With r2SCAN+D4, we obtain for HgSe (mercury selenide) (space group C2/c) a ρ of 8.40 g/cm^3 and a signed distance to the hull of all other phases (positive above) of 38 meV atom⁻¹. In experiments on HgSe (F-43m), the density is 8.26 g/cm³ (298 K).
Calculations on SrMgC4 (space group R32) with DFT-r2SCAN yield a ρ of 2.40 g/cm^3, a signed distance to the hull of all other phases (positive above) of 197 meV atom⁻¹ and a cohesive energy of the solid of 5.55 eV per atom.
Calculations on AlOI (aluminum oxyiodide) (space group Pca2<sub>1</sub>) with DFT-PBE yield a V/N of 25.0 Å3/atom.
With DFT-r2SCAN, we obtain for Au1 Mn1 Pd1 (space group Imm2) a magnetic moment of 0.00 μB/atom.
Calculations on Fe4 La1 Sb12 (space group Im-3) with DFT-r2SCAN yield an enthalpy of formation of -0.14 eV per atom.
With PBEsol+U+V (U and V by linear response), we obtain for Cs2 Mn1 O3 (space group Cmcm) (element: Mn) a PBEsol+U+V max. site moment of 2.50 Bohr magnetons.
Calculations on IrO<sub>3</sub> (iridium trioxide) (space group R-3c) with DFT-r2SCAN yield a V/N of 10.6 Å3/atom.
With DFT-r2SCAN, we obtain for B1 Cu1 Mg2 Ni5 (space group I4/mmm) a calculated band gap of 0.00 eV.
Calculations on LiNiO<sub>2</sub> (lithium nickel oxide) (space group P2<sub>1</sub>/c) with PBEsol+U yield a static dielectric constant of 21.1.
Calculations on Ba7O4I6 (space group C2/m) with DFT-HSE06 yield a calculated band gap of 2.45 eV.
With DFT-r2SCAN, we obtain for C1 Gd2 O1 (space group R-3m) an enthalpy of formation of -1.80 eV per atom.
Calculations on N2 Nb2 Sb1 (space group I4/mmm) with r2SCAN+rVV10 yield an enthalpy of formation of -0.75 eV per atom.
With DFT-r2SCAN, we obtain for B6 Gd1 Ti2 (space group P6/mmm) a calculated band gap of 0.00 eV.
Calculations on Cr2 Fe1 Se4 (space group C2/m) with DFT-r2SCAN yield a V/N of 19.6 Å3/atom.
With r2SCAN+rVV10, we obtain for C4 F2 Pb1 (space group P-1) a magnetic moment of 0.00 μB/atom.
With DFT-HSE06, we obtain for CaSiN<sub>2</sub> (calcium silicon nitride) (space group P2<sub>1</sub>2<sub>1</sub>2<sub>1</sub>) a calculated minimum direct band gap of 5.49 eV and a ρ of 3.35 g/cm^3. In the lab, CaSiN2 (orthorhombic, Pbca) shows an optical gap of 4.16 eV (approximate value, diffuse reflection spectrum).